DFT results

We ran HSE06 ΔSCF on r2SCAN+rVV10 geometries on an F atom (in F5Mo; bonded to Mo; accepting an H bond from O; one of 4 alike) of reacted MoF6 (split into F5MoO (with O from the slab, on Hf) and F (on Hf)) on surface-hydroxylated m-HfO2(001) (7.6 OH_br/nm²) (areal coverage of 0.95 per square nanometer) (remark: its lab check passed, but had no case like this; other products may be lower) and found that its core-level F 1s binding energy (from the vacuum level of the adsorbate-free surface, calibrated to one measured line) is 690.70 eV.